Computed values

crystal; symmetry; system; lab value; functional; remark; result
a-SiO2 slab with 4.1 surface OH per nm²; -; "tetrakis(tert-butoxo)hafnium adsorbed on a full inhibitor layer of acetic acid (bound by AcOH + OH* → C2H3O2* + H2O; 3.4 per nm²), 1.45 nm² surface unit cell, gas-phase pressure of 10 Pa"; -; transition-state theory on rev-vdW-DF2//r2SCAN+rVV10; "not checked against measurements; one patch of a glass that a learned potential made; the slab has a lower form; with estimated vibrations"; log10 of the equilibrium fractional coverage by the intact molecule, ignoring reactions (250 °C) -9.7
undercoordinated O with one Al neighbor near the interface of amorphous Al2O3 on monolayer MoS2; -; 0.3 Å into the amorphous Al2O3 from interface 2, Fermi level at the VBM of monolayer MoS2, against H2 molecules; -; r2SCAN+rVV10; "one site in one model; includes a wider rearrangement of the stack; not converged with the cell's size; not checked against measurements"; formation energy from the H-passivated site (charge +1) 1.14 eV
intermediate of the gas-phase ligand exchange NiCp2 + AlH3 → NiHCp + AlH2Cp; -; 2S + 1 = 3, old and new bonds coexisting; -; ωB97X-D3(BJ); -; "entropy at 298 K and 1 bar relative to the separated reactants -130.6 J/(mol K); Ni-Al distance (additional bond between the two reactants) 2.74 Å; Ni-Al Mayer bond order (additional bond between the two reactants) 0.24; total Hirshfeld charge on the first reactant's atoms 0.17 e; net spin population on the first reactant's atoms 1.92"
free pair of neutral magnesium and rubidium atoms; -; lowest-energy spin-unrestricted solution found; -; scalar-relativistic r2SCAN; -; "net number of unpaired spins (1.8 Å apart) 1; net number of unpaired spins (2 Å apart) 1; net number of unpaired spins (2.2 Å apart) 1; net number of unpaired spins (2.4 Å apart) 1; net number of unpaired spins (2.6 Å apart) 1; net number of unpaired spins (2.8 Å apart) 1"
GaP; -; Ga-site C (CGa); GaP (F-43m): defect level above the valence band = 0.054 eV (for C, acceptor); G0W0 from r2SCAN + r2SCAN relaxation energies; "not converged with the cell's size; not checked against measurements"; "transition level above valence band (+1/0) 1.18 eV; transition level above valence band (0/-1) 1.51 eV"
aqueous conversion of [Co(C3H2O4)(H2O)4] (octahedral, quartet, ligand bound by 2 carboxyl O) to [Co(C3H2O4)(H2O)5] (octahedral, quartet, ligand bound by 1 carboxyl O); -; "balanced by liquid water; ligand, in any protonation state: malonate"; -; r2SCAN-D4/SMD//B3LYP-D4 with no outer waters; not checked against measurements; standard Gibbs energy change at 25 °C 16.9 kJ/mol
a single Mo adatom on Co(0001) with Ge in a quarter of its top layer; -; -; -; RPBE; "not checked against measurements; functionals disagree on its spin; the added element's arrangement is assumed"; "hopping diffusion barrier in the easiest direction 0.459 eV; barrier for exchange with a surface atom 0.679 eV"
bulk SiGe (F-43m) in which Ga substitutes for 6.25% of the Si (N_Ga = 1.5×10²¹ cm⁻³); -; ordered alloy, neutral dopants in a periodic supercell, undoped r2SCAN lattice parameters, without SOC; -; HSE06 on r2SCAN geometries; not checked against measurements; "energy of the conduction valley at L relative to the band edge (undoped host) 0.426 eV; change on doping in the energy of the conduction valley at L relative to the band edge 0.021 eV"
amorphous TiO2 with 4.1 OH per nm²; -; "reaction O-H* + Ru(tmm)(CO)3 → O-Ru(CO)3(tmm·H)* (Ru(tmm)(CO)3 = tricarbonyl(trimethylenemethane)ruthenium) at a full inhibitor layer of pyridine (bound by pyridine + H* → C5H6N*; 1.4 per nm²), less one molecule per cell,, 1.46 nm² cell, gas at 10 Pa"; -; transition-state theory on optB88-vdW//r2SCAN+rVV10; "not checked against measurements; one patch of a glass that a learned potential made; the product can fall back, so it assumes a further step that takes 1 s; with estimated vibrations"; "log10 of the net rate per site in s⁻¹, ignoring competing reactions (150 °C) -2.1; log10 of the net rate per site in s⁻¹, ignoring competing reactions (250 °C) -4.1; log10 of the net rate per site in s⁻¹, ignoring competing reactions (350 °C) -5.7"
YAl3N4; Cm; Si on Al's site, an ordered alloy, on the 2a site with 4 N neighbours at a mean 1.96 Å; -; DD-RSH-CAM; this method missed its lab check; "highest stable charge 1 e; lowest stable charge -1 e"
trifluoroacetylacetone (enol) adsorbed on bare Si(100), with buckled dimers (p(2×2)); -; coverage 0.85 per nm², intact; -; r2SCAN+rVV10; -; "deformation energy of the surface 0.39 eV; deformation energy of the adsorbate 3.65 eV; interaction energy of the deformed adsorbate and surface -7.01 eV; nonlocal dispersion term of the adsorption energy -0.42 eV"
amorphous InGaZnO4 quenched at 3 K/ps; -; "Ga atom (with a share of the trapped electrons; neighbours O at 1.82, 1.91 and 1.92 Å; nearest metal Zn at 2.34 Å; 4.51 Å from the defect) at interstitial H (charge -1; as a hydroxyl; nearest metals Ga at 2.4 Å, Zn at 2.5 Å, Ga at 2.5 Å, Zn at 2.7 Å and Zn at 2.8 Å)"; -; LAK on r2SCAN geometries; "such values missed their lab check; a learned potential made the glass; it may ionize in a larger cell; metals trap two of the electrons, and in HSE06 such forms are almost never as stable as charge +1; includes a lasting rearrangement of the glass"; "quadrupole coupling C_Q of ⁷¹Ga -27.2 MHz; field-gradient asymmetry η 0.37"
rock-salt MgO with 4 Be for Mg in 16 formula units; -; one quasi-random cell, (001) film at -2% biaxial strain, space group P1; -; HSE06 on r2SCAN+rVV10 geometries; not checked against measurements; calculated band gap 6.7 eV
gas-phase dissociation GaF3(SMe2)⁺ (in loosely held pieces) → GaF2(SMe2)⁺ + F; -; -; -; ωB97M-V//ωB97X-D3(BJ); not checked against measurements; dissociation energy at 0 K 2.79 eV
amorphous Ga-Zn oxide (Ga:Zn = 1:5); -; "O atom (neighbours Zn at 1.92 Å (which has 3 O), Zn at 1.97 Å (4 O), Zn at 2.13 Å (4 O), Zn at 2.18 Å (5 O); 2.4 Å from the defect) at an O vacancy (charge +1; the missing O was bonded to 1 Ga and 2 Zn; nearest metals Ga at 1.8 Å, Zn at 1.8 Å, Zn at 1.8 Å, Zn at 3.1 Å and Zn at 3.4 Å)"; -; r²SCAN; "not checked against measurements; a learned potential made the glass; this form is never the stable one in HSE06"; "isotropic ¹⁷O hyperfine coupling -46.8 MHz; principal ¹⁷O hyperfine value (smallest in size) -36.5 MHz; principal ¹⁷O hyperfine value (middle in size) -36.7 MHz; principal ¹⁷O hyperfine value (largest in size) -67.3 MHz"
the reaction CHOH* → CH* + OH* on Si/Ti-terminated Ti5Si3(0001); -; -; -; harmonic transition-state theory on RPBE//rev-vdW-DF2; "the program warned about an electronic state; its magnetic state may differ from rev-vdW-DF2's"; log10 of the backward rate constant in s⁻¹ (300 °C, per site at unit coverages) -7.6
gaseous SnCl3(NiPr2); -; name: trichloro(diisopropylamido)tin; -; ωB97X-D3(BJ); -; largest Cl-Sn-N angle 116 degrees
surface reaction CH3NCH2_ads → CH3NCH_ads + H_ads on NiSi(010) terminated by both Ni and Si atoms (axis convention b < a < c); -; -; -; harmonic transition-state theory on rev-vdW-DF2; this method missed its lab check on barriers; "log10 of the forward rate constant in s⁻¹ (200 °C) 5.1; log10 of the forward rate constant in s⁻¹ (300 °C) 6.6; log10 of the forward rate constant in s⁻¹ (400 °C) 7.6; log10 of the backward rate constant in s⁻¹ (300 °C, per site at unit coverages) 7.2; log10 of the reaction probability per collision from the gas (300 °C) 0.0"
dissociative ionization of gaseous LuI3 into LuI2 + I⁺ + 2 e⁻ by electron impact; -; -; -; ωB97M-V//ωB97X-D3(BJ); "not checked against measurements; includes a large, rough spin-orbit shift"; thermochemical threshold energy at 0 K 14.05 eV
acid-mediated hydrolysis of the silicon–fluorine bond by aqueous H3O⁺ on a halogen-etched silicon surface modeled as a SiH2(SiH3)–F cluster; -; associative pathway, 3 additional explicit waters, etchant concentration 1 mol/L; -; ωB97M-V/SMD//B3LYP-D4; "this method missed its lab check; probably too high, as the hydronium must stay beside the bond"; "gas-phase electronic part of the Gibbs energy barrier at 25 °C 26.3 kJ/mol; continuum solvation part of the Gibbs energy barrier at 25 °C -1.5 kJ/mol; zero-point part of the Gibbs energy barrier at 25 °C 0.4 kJ/mol; thermal enthalpy part of the Gibbs energy barrier at 25 °C 0.0 kJ/mol; entropic (-TΔS) part of the Gibbs energy barrier at 25 °C 47.2 kJ/mol"
Al0.25Ga0.75N capped with Si3N4 on its polar surfaces; -; "N atom (bonded to 1 Si at 1.88 Å, 1 Al at 1.89 Å and 2 Ga at 1.98 to 2.04 Å; 5.2 Å from the defect's centre; 0.7 Å into the Al0.25Ga0.75N from the interface at the N face (000-1) of Al0.25Ga0.75N) at an N vacancy (charge -1; 1.8 Å into the amorphous Si3N4 from the interface at the N face (000-1) of Al0.25Ga0.75N) in a stack"; -; HSE06 ΔSCF; "atoms' shifts narrowly missed their lab check; one small model of the interface"; core-level N 1s binding-energy shift (relative to the mean line inside the Al0.25Ga0.75N without the defect) 0.51 eV
w-Al0.67Sc0.33N with 2.08% of the anion sites occupied by C and 2.08% by O; -; zero external stress, random alloy modelled by one Al32Sc16CN46O SQS, no domain walls; -; LDA; not checked against measurements; "piezoelectric constant e33 2.87 C/m²; piezoelectric constant e31 -0.82 C/m²; piezoelectric constant e15 -0.26 C/m²; piezoelectric constant e31,f of a clamped film -2.95 C/m²"
gaseous aluminium trichloride dimer (Al2Cl6); -; "Al atom (bonded to 4 Cl; one of 2 alike), molecule in vacuo"; -; HSE06 ΔSCF on r2SCAN+rVV10 geometries; its lab check passed, but lacked some of these elements; core-level Al 2p3/2 binding-energy shift (relative to Al bonded to 3 Cl in gaseous AlCl3) -0.06 eV
initially bare Cu(111), after adsorbing 1.5 O per nm²; -; reaction 1/2 O2(g) → O(surface), 0.66 nm² cell; -; rev-vdW-DF2//r2SCAN+rVV10; r2SCAN+rVV10 missed its lab check; mean reaction energy (from zero up to this coverage) -1.65 eV
amorphous gallium zinc oxide with an atomic Ga:Zn ratio of 1:1; -; "Ga atom (bonded to 4 O; 3.53 Å from the defect) at interstitial H (charge -1; as a hydroxyl; nearest metals Zn at 2.3 Å, Ga at 2.3 Å, Ga at 2.5 Å, Ga at 3.2 Å and Zn at 3.3 Å)"; -; LAK on r2SCAN geometries; "such values missed their lab check; a learned potential made the glass; it may ionize in a larger cell; metals trap two of the electrons, and in HSE06 such forms are almost never as stable as charge +1; includes a lasting rearrangement of the glass"; quadrupole coupling C_Q of ⁷¹Ga -14.0 MHz
unsupported ultrathin film of alpha-phase Al2O3 (corundum, R-3c) consisting of 8 cation layers parallel to (0001); -; indexed with a = 4.8 Å, b = 4.8 Å, c = 13.0 Å, 1 × (O → 2 F) per 20 Å² surface cell on each side; -; r2SCAN+rVV10; not checked against measurements; "surface energy (mean of both faces, relative to the crystal and free HF and H2O at 0 K) 0.2 J/m²; energy relative to the bulk α (corundum, R-3c) phase and free HF and H2O at 0 K 31.3 meV per cation; energy change from the bare film (per O replaced by 2 F, taking up HF and giving off H2O, negative if favorable) -2.372 eV; magnitude of the difference between its faces' vacuum levels 0.00 eV; change in ionisation energy from the bare film (from the bulk band edge, mean of both faces) 3.80 eV"
free-standing monolayer h-BN with a 21.8° tilt boundary of pentagons and heptagons, with B-B bonds; -; in a periodic sheet of 96 atoms; -; r2SCAN+rVV10; the cell has a second, opposite boundary; "highest filled level relative to the vacuum (upper face) -5.38 eV; lowest empty level relative to the vacuum (upper face) -2.06 eV"
reaction Ru(cyclo[C(CH2)CHCHCHCH])(MeCp)* → Ru(MeCp)* + cyclo[C(CH2)CHCHCHCH]* on Ru(0001); -; -; -; RPBE//rev-vdW-DF2; this method puts whole depositions too far uphill; reaction energy (each species adsorbed separately) -1.08 eV
CH3CH2CH3 adsorbed on the Co/Si termination of CoSi(100); -; -; -; optB88-vdW//rev-vdW-DF2; the same calculation in rev-vdW-DF2 missed its lab check; "adsorption energy (negative if bound) -0.54 eV; formation energy (against CH4(g) and H2(g)) 0.79 eV"
Cu2O(100) with 5.6 bridging OH per nm² (a model of copper's native oxide); -; reaction O-H* + Mo(C6H6)2 → O-Mo(C6H6)(C6H6·H)*, 1.43 nm² cell; -; rev-vdW-DF2//r2SCAN+rVV10; "r2SCAN+rVV10 missed its lab check on barriers; a lower path may exist"; activation barrier (from the adsorbed state) 1.55 eV
gas-phase dissociative ionization e⁻ + InMe2(NHMe) → InMe(NHMe)⁺ + CH3 + 2 e⁻; -; -; -; PBE0-D3(BJ)//ωB97X-D3(BJ); not checked against measurements; thermochemical threshold energy at 0 K 8.76 eV
one V atom on free-standing monolayer h-BN with a single B vacancy whose 3 rim atoms are replaced by O; -; -; -; RPBE on r2SCAN+rVV10 geometries; the same calculation in r2SCAN+rVV10 missed its lab check; "binding energy (at its deepest site, against the free atom, positive if bound) 0.16 eV; energy relative to the free atom (at the transition state for passing through) 1.44 eV; energy relative to an adatom on the pristine sheet (at its deepest site) 0.12 eV; energy relative to an adatom on the pristine sheet (at the transition state for passing through) 1.72 eV"